DFT results

Compound & System & Theory & Remark & ΔE$_{seg}$(Dy) relative to the middle of the film, < 0 if favorable [eV per Dy] \\
\hline
free-standing ($\bar{1}$11) slab of monoclinic (P21/c) ZrO$_{2}$ with 6 cation layers & bare, doped with 2 Dy for Zr and 1 O vacancy per 44 Å² cell, dopants in the second cation layer & LDA on r2SCAN+rVV10 geometries & the same calculation in r2SCAN+rVV10 missed its lab check; includes a move of the O vacancy to the surface & -0.613 \\